{"formula": "*HCHO → *CH2 + *O on the Al/Ru-terminated RuAl(110) facet", "xc": "harmonic transition-state theory on rev-vdW-DF2", "remark": "this method missed its lab check on barriers", "log₁₀ of the forward rate constant kf (s⁻¹) at 200 °C": 6.4, "log₁₀ of the forward rate constant kf (s⁻¹) at 300 °C": 7.6, "log₁₀ of the forward rate constant kf (s⁻¹) at 400 °C": 8.5, "log10 of the reverse reaction rate per site in s⁻¹ at unit coverages and 300 °C": 0.6, "log10 of the probability of reaction per surface impingement from the gas at 300 °C": 0.0}
{"formula": "elementary step CoCl2* + SiH3* → CoCl* + SiH3Cl* on Co/Si-terminated CoSi2(110)", "xc": "harmonic transition-state theory on RPBE//rev-vdW-DF2", "remark": "further bonds break past the saddle", "log10 of the forward rate constant in site⁻¹ s⁻¹ at 200 °C and unit coverages": 2.4, "log10 of the forward rate constant in site⁻¹ s⁻¹ at 300 °C and unit coverages": 4.3, "log10 of the forward rate constant in site⁻¹ s⁻¹ at 400 °C and unit coverages": 5.6, "log10 of the reverse reaction rate per site in s⁻¹ at unit coverages and 300 °C": 2.4}
{"formula": "elementary step Si2H6* → 2 SiH3* on a tetragonal MoSi2(112) slab with Si termination and 16.9 F/nm² preadsorbed", "case": "simulation cell of 1.24 nm² in the surface plane", "xc": "harmonic transition-state theory on r²SCAN+rVV10//rev-vdW-DF2", "remark": "the same calculation in rev-vdW-DF2 missed its lab check on clean surfaces' barriers; the surface itself rearranges; the layer has a lower arrangement that the search missed; the layer rearranges into a higher form than its reference, and a lower one may exist; may include a further rebuilding of the surface; only an estimate, as no saddle converged", "log₁₀ of the forward rate constant kf (s⁻¹) at 200 °C": -32.5, "log₁₀ of the forward rate constant kf (s⁻¹) at 300 °C": -24.6, "log₁₀ of the forward rate constant kf (s⁻¹) at 400 °C": -19.1}
{"formula": "reaction Rh(C2H4)2(acac)* → Rh(CH3C(O)CHC(CH2)O)(C2H4)2* + H* on Rh(211) precovered with 11.2 H per nm²", "case": "1.78 nm² cell, acac: acetylacetonate", "xc": "harmonic transition-state theory on rev-vdW-DF2", "remark": "this method missed its lab check on clean surfaces' barriers; may be too fast, as any rise to the separated fragments isn't counted", "log₁₀ of the forward rate constant kf (s⁻¹) at 200 °C": 9.6, "log₁₀ of the forward rate constant kf (s⁻¹) at 300 °C": 10.1, "log₁₀ of the forward rate constant kf (s⁻¹) at 400 °C": 10.5}
{"formula": "the reaction MoOCl3* + Si* → MoOCl2* + SiCl* on Mo(110) precovered with 10.7 Si per nm²", "case": "1.12 nm² cell", "xc": "harmonic transition-state theory on optB88-vdW//rev-vdW-DF2", "remark": "the same calculation in rev-vdW-DF2 missed its lab check on clean surfaces' barriers; the surface itself rearranges; an adsorbed state may be short-lived; may be too fast, as any rise to the separated fragments isn't counted", "log10 of the forward rate constant in site⁻¹ s⁻¹ at 200 °C and unit coverages": 9.9, "log10 of the forward rate constant in site⁻¹ s⁻¹ at 300 °C and unit coverages": 10.3, "log10 of the forward rate constant in site⁻¹ s⁻¹ at 400 °C and unit coverages": 10.7}
{"formula": "reaction Cu(cyclo[CH2CH2CHCHCH2CHCHCH])(hfac)* → Cu(hfac)* + cyclo[CH2CH2CHCHCH2CHCHCH]* on Al/Cu-terminated η2-CuAl(001) (axes b < c < a)", "case": "hfac: hexafluoroacetylacetonate", "xc": "harmonic transition-state theory on r²SCAN+rVV10//rev-vdW-DF2", "remark": "the same calculation in rev-vdW-DF2 missed its lab check on barriers; close to its periodic image, so may depend on the cell's size; no saddle, and the path may rise further", "log₁₀ of the forward rate constant kf (s⁻¹) at 200 °C": 9.8, "log₁₀ of the forward rate constant kf (s⁻¹) at 300 °C": 10.3, "log₁₀ of the forward rate constant kf (s⁻¹) at 400 °C": 10.6}
{"formula": "reaction IrCp(CO)2* → Ir(CO)2* + (Cp)* on Ir(111) precovered with 1.9 (Cp) per nm²", "case": "simulation cell of 1.61 nm² in the surface plane", "xc": "harmonic transition-state theory on RPBE//rev-vdW-DF2", "remark": "an adsorbate's ring lies on the surface, and has nearly left its metal; the layer has a lower arrangement that the search missed; may be too fast, as any rise to the separated fragments isn't counted", "log₁₀ of the forward rate constant kf (s⁻¹) at 200 °C": 8.3, "log₁₀ of the forward rate constant kf (s⁻¹) at 300 °C": 9.3, "log₁₀ of the forward rate constant kf (s⁻¹) at 400 °C": 10.0}
{"formula": "reaction Ru(PhEt)(chd)* → Ru(chd)* + PhEt* on Ru(0001) precovered with 7.5 O per nm²", "case": "1.59 nm² cell, PhEt: ethylbenzene, chd: 1,3-cyclohexadiene", "xc": "harmonic transition-state theory on rev-vdW-DF2", "remark": "this method missed its lab check on clean surfaces' barriers; may be too fast, as any rise to the separated fragments isn't counted", "log₁₀ of the forward rate constant kf (s⁻¹) at 200 °C": -3.8, "log₁₀ of the forward rate constant kf (s⁻¹) at 300 °C": -0.6, "log₁₀ of the forward rate constant kf (s⁻¹) at 400 °C": 1.6}
{"formula": "reaction step CoCl2* + Al(N(CH3)2)3* → CoCl* + Al(N(CH3)2)3Cl* on CoAl(110) with both Al and Co in the terminating layer", "xc": "harmonic transition-state theory on rev-vdW-DF2", "remark": "this method missed its lab check on barriers; the program warned about an electronic state; the barrier may be far too high, as the path may not begin at the reactant's lowest pose", "log10 of the forward rate constant in site⁻¹ s⁻¹ at 200 °C and unit coverages": 2.7, "log10 of the forward rate constant in site⁻¹ s⁻¹ at 300 °C and unit coverages": 4.3, "log10 of the forward rate constant in site⁻¹ s⁻¹ at 400 °C and unit coverages": 5.5, "log10 of the reverse reaction rate per site in s⁻¹ at unit coverages and 300 °C": 6.3}
{"formula": "CH3CHCH2NCH3* → CH3CHCHNCH3* + H* on Al/Cu-terminated θ-CuAl2(101)", "xc": "harmonic transition-state theory on optB88-vdW//rev-vdW-DF2", "remark": "the same calculation in rev-vdW-DF2 missed its lab check on barriers; the surface itself rearranges", "log₁₀ of the forward rate constant kf (s⁻¹) at 200 °C": 3.8, "log₁₀ of the forward rate constant kf (s⁻¹) at 300 °C": 5.6, "log₁₀ of the forward rate constant kf (s⁻¹) at 400 °C": 6.9}
{"formula": "reaction Hf(CH3)2Cp2* → Hf(CH3)Cp2* + CH3* on Si-terminated HfSi(210) (axes b < c < a)", "xc": "harmonic transition-state theory on r²SCAN+rVV10//rev-vdW-DF2", "remark": "the same calculation in rev-vdW-DF2 missed its lab check on barriers; the barrier may be too low, as DFT didn't follow the whole path", "log₁₀ of the forward rate constant kf (s⁻¹) at 200 °C": 3.7, "log₁₀ of the forward rate constant kf (s⁻¹) at 300 °C": 5.1, "log₁₀ of the forward rate constant kf (s⁻¹) at 400 °C": 6.0, "log10 of the reverse reaction rate per site in s⁻¹ at unit coverages and 300 °C": 3.0, "log10 of the probability of reaction per surface impingement from the gas at 300 °C": -1.2}
{"formula": "*HCO → *CH + *O on the Si/Ti-terminated Ti5Si3(0001) facet", "xc": "harmonic transition-state theory on RPBE//rev-vdW-DF2", "remark": "the program warned about an electronic state", "log₁₀ of the forward rate constant kf (s⁻¹) at 200 °C": 9.1, "log₁₀ of the forward rate constant kf (s⁻¹) at 300 °C": 9.9, "log₁₀ of the forward rate constant kf (s⁻¹) at 400 °C": 10.4}
{"formula": "the reaction ScCp2* → Sc(Cp)* + (Cp)* on Sc/Si-terminated ScSi(010) (axes c < a < b)", "xc": "harmonic transition-state theory on rev-vdW-DF2", "remark": "this method missed its lab check on barriers; DFT didn't follow the whole path", "log₁₀ of the forward rate constant kf (s⁻¹) at 200 °C": 0.8, "log₁₀ of the forward rate constant kf (s⁻¹) at 300 °C": 3.1, "log₁₀ of the forward rate constant kf (s⁻¹) at 400 °C": 4.8, "log10 of the reverse reaction rate per site in s⁻¹ at unit coverages and 300 °C": 9.8}
{"formula": "elementary step OH* → H* + O* on the (110) surface of RhAl terminated by both Al and Rh, pre-covered with 8.9 O per nm²", "case": "simulation cell of 1.01 nm² in the surface plane", "xc": "harmonic transition-state theory on optB88-vdW//rev-vdW-DF2", "remark": "the same calculation in rev-vdW-DF2 missed its lab check on clean surfaces' barriers; the surface itself rearranges; the barrier may be too high, as the path starts above the reactants' lowest state; the layer rearranges into a higher form than its reference, and a lower one may exist; may include a further rebuilding of the surface", "log₁₀ of the forward rate constant kf (s⁻¹) at 200 °C": -0.3, "log₁₀ of the forward rate constant kf (s⁻¹) at 300 °C": 1.9, "log₁₀ of the forward rate constant kf (s⁻¹) at 400 °C": 3.4}
{"formula": "the reaction Al(iPr-amd)(C2H5)2* → Al(iPr-amd)(C2H5)* + C2H5* on Al-terminated Ni2Al3(10-11)", "case": "iPr-amd: N,N'-diisopropylacetamidinate", "xc": "harmonic transition-state theory on RPBE//rev-vdW-DF2", "remark": "the reactant is unbound in this method, so this means little", "log₁₀ of the forward rate constant kf (s⁻¹) at 200 °C": 2.0, "log₁₀ of the forward rate constant kf (s⁻¹) at 300 °C": 3.9, "log₁₀ of the forward rate constant kf (s⁻¹) at 400 °C": 5.3}
{"formula": "the reaction Al(C2H5)3Cl* + NiCl* → Al(C2H5)2Cl* + Ni(C2H5)Cl* on Al-terminated NiAl(100)", "xc": "harmonic transition-state theory on optB88-vdW//rev-vdW-DF2", "remark": "the same calculation in rev-vdW-DF2 missed its lab check on barriers; the saddle is only one stage's, and another may be higher; DFT didn't follow the whole path", "log10 of the forward rate constant in site⁻¹ s⁻¹ at 200 °C and unit coverages": 5.9, "log10 of the forward rate constant in site⁻¹ s⁻¹ at 300 °C and unit coverages": 7.0, "log10 of the forward rate constant in site⁻¹ s⁻¹ at 400 °C and unit coverages": 7.8, "log10 of the reverse reaction rate per site in s⁻¹ at unit coverages and 300 °C": 1.6}